formula, space group, system, theory, volume per atom [Å^3/atom]
In2Al2P3Sb, "R3m, no. 160", (11-20)-plane biaxial strain: -1%, r²SCAN+SOC, 25